## T-phase (P42/nmc) HfO2 (001) film with 6 layers of metal ions and vacuum on both sides, indexed on a 3.6 × 3.6 × 5.2 Å cell, with 2 H2O taken up on each face per 25 Å² cell
r2SCAN on r2SCAN+rVV10 geometries results
remark: not checked against measurements; the film left that phase as it relaxed, and what it became depends on the search; sensitive to the arrangement of H
absolute vacuum-level difference between the two surfaces: 0.00 eV

## zinc-blende ZnS (space group F-43m), Ag on Zn's site, net spin 1 μB at charge 0 and 0 μB at charge -1
hybrid DFT (HSE06) results
remark: such energies were too low in their lab check
vertical transition energy for radiative electron capture, initial charge state 0: 2.53 eV
vertical photoionization energy for electron emission from charge state -1: 3.00 eV
vertical PL energy, valence band hole captured by the defect at q = -1: 0.37 eV
vertical hole photoionization energy of the defect in charge state 0: 0.85 eV

## bixbyite (Ia-3) In2O3 with a hydroxylated (111) face carrying bridging OH at an areal density of 3.4 nm⁻², C atom (in C2H3O2; bonded to 3 H and C) of reacted acetic acid (split into C2H3O2 (on In) and H (on O)), coverage 0.56 per nm²
r2SCAN ΔSCF on r2SCAN+rVV10 geometries results
remark: not checked against measurements; other products may be lower
C 1s XPS chemical shift referenced to the C atom bonded to C and 3 H in the free AcOH molecule: -1.57 eV
C 1s chemical shift in the initial-state approximation, referenced to carbon bonded to 3 H and one C in the free AcOH molecule: -0.36 eV
C 1s BE shift due to final-state effects (ref. C bound to 3 H and C in AcOH vapour): -1.21 eV

## gaseous GeMe2(OH)2, name: dihydroxydimethylgermane
G0W0@ωB97X-D3(BJ)//ωB97X-D3(BJ) results
binding energy of occupied level 1 counted down from the HOMO, degenerate levels counted once: 10.8 eV
binding energy of occupied level 2 counted down from the HOMO, degenerate levels counted once: 11.4 eV
binding energy of occupied level 3 counted down from the HOMO, degenerate levels counted once: 12.8 eV
binding energy of occupied level 4 counted down from the HOMO, degenerate levels counted once: 14.2 eV
binding energy of occupied level 5 counted down from the HOMO, degenerate levels counted once: 14.3 eV
binding energy of occupied level 6 counted down from the HOMO, degenerate levels counted once: 14.6 eV

## Mg at the coincidence interface of Cu(111) with two sheets of 2H-MoS2, substituting on the most compressed Cu site, one solute atom per 1.04 nm², matched at 19:12 surface cells, rotated by 6.6°, MoS2 strained by -0.2% and -0.2%
r2SCAN+rVV10 results
remark: not checked against measurements; an idealized interface, with no sites tried inside the MoS2
energy change on moving the solute from a substitutional site in bulk Cu to the segregation site: 0.05 eV

## GeSi3 (space group P-4m2), Ta on Si's site, an ordered alloy, on the 2g site with 2 Si + 2 Ge neighbours at a mean 2.38 Å
DD-RSH-CAM results
remark: a charge may not be stable; unreliable, as a larger cell changes the relaxation energy greatly; this method missed its lab check on levels
Franck–Condon shift for hole capture at charge 0: 0.26 eV

## gas-phase abstraction Rh(EtCp)(chd) + OH → Rh(cyclo[CH2CHCHCHCHCH])(EtCp) + H2O, chd: 1,3-cyclohexadiene
ωB97X-D3(BJ) results
q_Hirshfeld(Rh) in product 1: 0.30 e
length of the newly formed O–H bond in the second product: 0.96 angstrom
Mayer bond order (MBO) of the newly formed O–H bond in the second product: 1.00
q_Hirshfeld(O) in product 2: -0.33 e

## alpha-quartz SiO2 (space group P3221), B on Si's site next to P on Si's site, net spin 1 μB at charge +1 and 0 μB at charge 0, in a metastable form at charge 0
HISS results
remark: such values missed their lab check
vertical transition energy for radiative electron capture, initial charge state +1: 5.71 eV
vertical hole photoionization energy of the defect in charge state +1: 3.26 eV

## SiHCl2 adsorbed on Si-terminated PtSi(011) (axes b < a < c) precovered with 15.8 Si per nm², 1.58 nm² cell
r2SCAN+rVV10//rev-vdW-DF2 results
remark: the same calculation in rev-vdW-DF2 missed its lab check on clean surfaces; the surface itself rearranges; the layer rearranges into a higher form than its reference, and a lower one may exist; the search may have missed a lower arrangement of the layer
formation energy (gas-phase references: HCl, SiH4, H2): -2.40 eV
adsorption energy relative to that on the clean surface (positive = destabilized): 0.45 eV

## beta-Si3N4 (space group P6_3/m), Hf–O defect pair (HfSi–ON), charge +1, on the N site with 3 Si at 1.73 Å, atom: Hf with 4 N at 1.97 to 2.76 Å and 1 O at 2.04 Å, part of the defect
PBEsol ΔSCF on r2SCAN geometries results
remark: such values missed their lab check, which had only other elements; the frozen core may make Hf's shifts 10 to 20% too large
Hf 4f XPS chemical shift vs. Hf on the Si site (q = 0): 1.12 eV

## V_O near the orthorhombic HfO2(100)/amorphous SiO2 interface, 0.3 Å into the orthorhombic HfO2 from interface 1, at a site bonded to 2 Hf + 1 Si
hybrid DFT (HSE06) results
remark: one site in one model; a metastable level; includes a wider rearrangement of the stack; this method missed its lab check
thermodynamic transition level (+2/+1) with respect to the valence band maximum of orthorhombic HfO2: 4.68 eV
(+2/+1) defect level below EC of o-HfO2: 1.35 eV
(+2/+1) charge transition level above the VBM of amorphous SiO2: 5.24 eV
depth of the (+2/+1) defect level below the conduction band edge of amorphous SiO2: 2.23 eV
thermodynamic transition level (+1/0) with respect to the valence band maximum of orthorhombic HfO2: 2.86 eV
(+1/0) defect level below EC of o-HfO2: 3.17 eV

## 4H-SiC(11-20), clean before adsorbing 22.4 O nm⁻², reaction H2O(g) → O(surface) + H2(g), 1.07 nm² cell
HSE06//r2SCAN+rVV10 results
remark: r2SCAN+rVV10 missed its lab check on metals; a lower structure may exist; a rebuilt layer, which a real surface needn't reach
average reaction energy from zero to this coverage: -0.85 eV